Simulation summary

PBEsol run on ordered Cd0.5Zn0.5S0.25Se0.75 (space group #6) finished: mean nearest-neighbour (NN) distance of zinc for a coordination number of 4 = 2.456 Å
LDA run on orthorhombic PbO, isolated sheet, 1-layer slab finished: orientationally averaged effective hole mass (harmonic average) = 1.313 m₀
PBE run on RbBiF6 (space group #148), with +2% equibiaxial strain applied parallel to (0001) finished: theoretical largest gap near EF = 5.104 eV, theoretical HOMO-LUMO gap = 2.814 eV
PW91 run on ZnAl2O4 (space group I41/amd), In substituting for Zn, 1 in 4 (remark: doubtful) finished: net μ_spin per cell = 0.204 Bohr magnetons, maximum atom-resolved spin moment = 0.069 Bohr magnetons